| Crystal | Space group | Theory | Bulk modulus K [GPa] |
|---|---|---|---|
| GaTi3N2 | P6_3/mmc, no. 194 | DFT (PBEsol) | 195 |
| BaMnF4 | Cmc21 | r2SCAN+U | 58 |